KFeCrS<sub>3</sub> (P2<sub>1</sub>/m) | r2SCAN | plasma frequency: 0.43 eV | rms Fermi velocity: 1.04 ×10⁵ m/s | resistivity times mean free path: 310 ×10⁻¹⁶ Ω m² | lowest plasma frequency: 0.26 eV | highest plasma frequency: 0.59 eV | resistivity times mean free path along best axis: 185 ×10⁻¹⁶ Ω m²
Sc<sub>2</sub>Zn<sub>3</sub>Sn (Fmmm) | r2SCAN | plasma frequency: 3.48 eV | rms Fermi velocity: 3.96 ×10⁵ m/s | resistivity times mean free path: 17.6 ×10⁻¹⁶ Ω m² | lowest plasma frequency: 3.28 eV | highest plasma frequency: 3.60 eV | resistivity times mean free path along best axis: 16.1 ×10⁻¹⁶ Ω m²
Ti4VNi3 (P4/mmm) | r2SCAN | plasma frequency: 3.08 eV | rms Fermi velocity: 2.16 ×10⁵ m/s | resistivity times mean free path: 12.3 ×10⁻¹⁶ Ω m² | lowest plasma frequency: 3.02 eV | highest plasma frequency: 3.20 eV | resistivity times mean free path along best axis: 10.7 ×10⁻¹⁶ Ω m²
SrMg<sub>4</sub>Au<sub>5</sub> (P4/mmm) | r2SCAN | plasma frequency: 6.72 eV | rms Fermi velocity: 9.85 ×10⁵ m/s | resistivity times mean free path: 11.7 ×10⁻¹⁶ Ω m² | lowest plasma frequency: 4.64 eV | highest plasma frequency: 7.55 eV | resistivity times mean free path along best axis: 9.57 ×10⁻¹⁶ Ω m²
Ti3PdO (Cmcm) | r2SCAN | plasma frequency: 2.88 eV | rms Fermi velocity: 2.48 ×10⁵ m/s | resistivity times mean free path: 15.6 ×10⁻¹⁶ Ω m² | lowest plasma frequency: 2.18 eV | highest plasma frequency: 3.42 eV | resistivity times mean free path along best axis: 11.8 ×10⁻¹⁶ Ω m²
YZr2Al2 (P4/mbm) | r2SCAN | plasma frequency: 3.73 eV | rms Fermi velocity: 3.87 ×10⁵ m/s | resistivity times mean free path: 14.5 ×10⁻¹⁶ Ω m² | lowest plasma frequency: 2.49 eV | highest plasma frequency: 5.42 eV | resistivity times mean free path along best axis: 7.68 ×10⁻¹⁶ Ω m²
Ti6Pt5Zn (C2/m) | r2SCAN | plasma frequency: 3.32 eV | rms Fermi velocity: 3.17 ×10⁵ m/s | resistivity times mean free path: 15.4 ×10⁻¹⁶ Ω m² | lowest plasma frequency: 2.87 eV | highest plasma frequency: 3.73 eV | resistivity times mean free path along best axis: 13.0 ×10⁻¹⁶ Ω m²
PuMgRuRh (F-43m) | r2SCAN | plasma frequency: 3.90 eV | rms Fermi velocity: 2.69 ×10⁵ m/s | resistivity times mean free path: 12.6 ×10⁻¹⁶ Ω m² | spin polarisation of current: -52 %
AgBiSe<sub>3</sub> (Cmcm) | r2SCAN+rVV10 | plasma frequency: 0.93 eV | rms Fermi velocity: 3.54 ×10⁵ m/s | resistivity times mean free path: 230 ×10⁻¹⁶ Ω m² | lowest plasma frequency: 0.64 eV | highest plasma frequency: 1.14 eV | resistivity times mean free path along best axis: 156 ×10⁻¹⁶ Ω m²
Y5AgAu2 (I4/mcm) | r2SCAN | plasma frequency: 2.10 eV | rms Fermi velocity: 2.23 ×10⁵ m/s | resistivity times mean free path: 27.0 ×10⁻¹⁶ Ω m² | lowest plasma frequency: 2.05 eV | highest plasma frequency: 2.20 eV | resistivity times mean free path along best axis: 26.1 ×10⁻¹⁶ Ω m²
Sr<sub>8</sub>Bi<sub>5</sub>Se (I-4) | r2SCAN+rVV10 | plasma frequency: 1.44 eV | rms Fermi velocity: 2.34 ×10⁵ m/s | resistivity times mean free path: 60.4 ×10⁻¹⁶ Ω m² | lowest plasma frequency: 1.44 eV | highest plasma frequency: 1.45 eV | resistivity times mean free path along best axis: 59.3 ×10⁻¹⁶ Ω m²
FeCoIr3 (R3m) | r2SCAN | plasma frequency: 6.25 eV | rms Fermi velocity: 4.59 ×10⁵ m/s | resistivity times mean free path: 6.56 ×10⁻¹⁶ Ω m² | lowest plasma frequency: 3.30 eV | highest plasma frequency: 7.29 eV | resistivity times mean free path along best axis: 5.05 ×10⁻¹⁶ Ω m²
SrIrGe (P6<sub>3</sub>/mmc) | r2SCAN | plasma frequency: 4.79 eV | rms Fermi velocity: 5.55 ×10⁵ m/s | resistivity times mean free path: 12.9 ×10⁻¹⁶ Ω m² | lowest plasma frequency: 2.49 eV | highest plasma frequency: 5.59 eV | resistivity times mean free path along best axis: 9.83 ×10⁻¹⁶ Ω m²
Ba<sub>2</sub>In<sub>3</sub>GaAl<sub>4</sub> (P-4m2) | r2SCAN | plasma frequency: 3.41 eV | rms Fermi velocity: 7.13 ×10⁵ m/s | resistivity times mean free path: 32.5 ×10⁻¹⁶ Ω m² | lowest plasma frequency: 2.01 eV | highest plasma frequency: 3.92 eV | resistivity times mean free path along best axis: 25.2 ×10⁻¹⁶ Ω m²
Hf2AuZn (P4/mmm) | r2SCAN | plasma frequency: 5.46 eV | rms Fermi velocity: 5.95 ×10⁵ m/s | resistivity times mean free path: 10.2 ×10⁻¹⁶ Ω m² | lowest plasma frequency: 5.02 eV | highest plasma frequency: 5.67 eV | resistivity times mean free path along best axis: 9.13 ×10⁻¹⁶ Ω m²
Ta<sub>4</sub>AlP (P4/mcc) | r2SCAN | plasma frequency: 2.35 eV | rms Fermi velocity: 2.78 ×10⁵ m/s | resistivity times mean free path: 27.7 ×10⁻¹⁶ Ω m² | lowest plasma frequency: 2.33 eV | highest plasma frequency: 2.36 eV | resistivity times mean free path along best axis: 27.0 ×10⁻¹⁶ Ω m²
Sc<sub>2</sub>Ni<sub>2</sub>Ge (Immm) | r2SCAN | plasma frequency: 4.15 eV | rms Fermi velocity: 3.89 ×10⁵ m/s | resistivity times mean free path: 12.1 ×10⁻¹⁶ Ω m² | lowest plasma frequency: 2.44 eV | highest plasma frequency: 5.06 eV | resistivity times mean free path along best axis: 8.79 ×10⁻¹⁶ Ω m²
Nb3SiS6 (P6322) | r2SCAN | plasma frequency: 2.63 eV | rms Fermi velocity: 4.20 ×10⁵ m/s | resistivity times mean free path: 31.6 ×10⁻¹⁶ Ω m² | lowest plasma frequency: 2.05 eV | highest plasma frequency: 2.88 eV | resistivity times mean free path along best axis: 25.7 ×10⁻¹⁶ Ω m²
ZrNi9Sn2 (P4/mmm) | r2SCAN | plasma frequency: 2.40 eV | rms Fermi velocity: 3.14 ×10⁵ m/s | resistivity times mean free path: 29.9 ×10⁻¹⁶ Ω m² | lowest plasma frequency: 2.26 eV | highest plasma frequency: 2.46 eV | resistivity times mean free path along best axis: 27.8 ×10⁻¹⁶ Ω m²
Ag<sub>2</sub>AuGe (F-43m) | r2SCAN | plasma frequency: 5.75 eV | rms Fermi velocity: 10.8 ×10⁵ m/s | resistivity times mean free path: 16.3 ×10⁻¹⁶ Ω m²
TiAg<sub>4</sub> (I4/m) | r2SCAN | plasma frequency: 2.79 eV | rms Fermi velocity: 4.11 ×10⁵ m/s | resistivity times mean free path: 27.3 ×10⁻¹⁶ Ω m² | lowest plasma frequency: 1.94 eV | highest plasma frequency: 3.97 eV | resistivity times mean free path along best axis: 12.8 ×10⁻¹⁶ Ω m²
Pd<sub>6</sub>Al<sub>2</sub>B (Fm-3m) | r2SCAN | plasma frequency: 4.17 eV | rms Fermi velocity: 4.86 ×10⁵ m/s | resistivity times mean free path: 15.5 ×10⁻¹⁶ Ω m²
Ce<sub>6</sub>Os<sub>2</sub>Pb (C2/m) | r2SCAN | plasma frequency: 1.62 eV | rms Fermi velocity: 1.22 ×10⁵ m/s | resistivity times mean free path: 28.8 ×10⁻¹⁶ Ω m² | lowest plasma frequency: 1.37 eV | highest plasma frequency: 1.88 eV | resistivity times mean free path along best axis: 23.4 ×10⁻¹⁶ Ω m²
CrV<sub>2</sub>S<sub>4</sub> (C2/m) | r2SCAN | plasma frequency: 0.19 eV | rms Fermi velocity: 1.25 ×10⁵ m/s | lowest plasma frequency: 0.15 eV | highest plasma frequency: 0.25 eV
LaYPtAu (Amm2) | r2SCAN | plasma frequency: 4.31 eV | rms Fermi velocity: 5.17 ×10⁵ m/s | resistivity times mean free path: 14.8 ×10⁻¹⁶ Ω m² | lowest plasma frequency: 3.36 eV | highest plasma frequency: 4.73 eV | resistivity times mean free path along best axis: 12.6 ×10⁻¹⁶ Ω m²
Cu2GeTe2Se (Imm2) | r2SCAN+rVV10 | plasma frequency: 1.82 eV | rms Fermi velocity: 4.00 ×10⁵ m/s | resistivity times mean free path: 63.3 ×10⁻¹⁶ Ω m² | lowest plasma frequency: 1.56 eV | highest plasma frequency: 2.21 eV | resistivity times mean free path along best axis: 49.2 ×10⁻¹⁶ Ω m²
MgScSe<sub>2</sub> (P-3m1) | r2SCAN | plasma frequency: 3.16 eV | rms Fermi velocity: 4.87 ×10⁵ m/s | resistivity times mean free path: 25.4 ×10⁻¹⁶ Ω m² | lowest plasma frequency: 0.42 eV | highest plasma frequency: 3.86 eV | resistivity times mean free path along best axis: 17.0 ×10⁻¹⁶ Ω m²
Hf<sub>3</sub>CrAl<sub>3</sub>Ge<sub>2</sub> (P-62m) | r2SCAN | plasma frequency: 2.28 eV | rms Fermi velocity: 2.11 ×10⁵ m/s | resistivity times mean free path: 23.6 ×10⁻¹⁶ Ω m² | lowest plasma frequency: 2.23 eV | highest plasma frequency: 2.38 eV | resistivity times mean free path along best axis: 19.7 ×10⁻¹⁶ Ω m²
Ti<sub>3</sub>NbGa<sub>2</sub>C<sub>2</sub> (P3m1) | r2SCAN | plasma frequency: 3.01 eV | rms Fermi velocity: 3.64 ×10⁵ m/s | resistivity times mean free path: 22.6 ×10⁻¹⁶ Ω m² | lowest plasma frequency: 2.31 eV | highest plasma frequency: 3.31 eV | resistivity times mean free path along best axis: 18.9 ×10⁻¹⁶ Ω m²
Nb<sub>2</sub>PdS<sub>5</sub> (C2/m) | r2SCAN | plasma frequency: 1.02 eV | rms Fermi velocity: 1.61 ×10⁵ m/s | resistivity times mean free path: 103 ×10⁻¹⁶ Ω m² | lowest plasma frequency: 0.45 eV | highest plasma frequency: 1.26 eV | resistivity times mean free path along best axis: 72.4 ×10⁻¹⁶ Ω m²
V<sub>2</sub>CrFe (Fm-3m) | r2SCAN | plasma frequency: 4.39 eV | rms Fermi velocity: 4.34 ×10⁵ m/s | resistivity times mean free path: 11.6 ×10⁻¹⁶ Ω m² | spin polarisation of current: -1 %
La<sub>3</sub>NiRh<sub>6</sub>Pt<sub>2</sub> (R-3m) | r2SCAN | plasma frequency: 2.98 eV | rms Fermi velocity: 3.43 ×10⁵ m/s | resistivity times mean free path: 19.9 ×10⁻¹⁶ Ω m² | lowest plasma frequency: 2.68 eV | highest plasma frequency: 3.12 eV | resistivity times mean free path along best axis: 18.9 ×10⁻¹⁶ Ω m²